Computed values

[DFT-PBE] PdAu [P2/m, #10], (0 0 1) face, 4.6 Å thick film (remark: doubtful: it includes the strain energy of another functional's geometry): surface energy = 1.1 J/m²
[MACE-MPA-0 (machine-learned potential)] MoAs₂ [C2/m, #12], (1 0 0) face, 4.0 Å thick film: surface energy = 1.2 J/m²
[DFT-r2SCAN] NaLi₃H₄ [Pm-3m, #221]: largest normal-mode wavenumber at the simulation cell's Brillouin-zone center = 1155 1/cm, NaH–LiH mixing energy (Fm-3m endmembers as reference) = 51.60 meV atom⁻¹
[revPBE] Sn3GeO8 [Immm], Bi substituting for Sn (site 2 of 2), 1 in 6 (remark: doubtful: it includes the strain energy of another functional's geometry): substitutional energy = 2.7 eV